First-principles data

r²SCAN predicts that CuAl2-type AgIn₂ (-2% biaxial strain in the (001) plane) has a DOS within ~0.2 eV of EF of 0.363 states/eV per atom and a direction-averaged in-plane stress σip (positive for tension) of -2.125 GPa.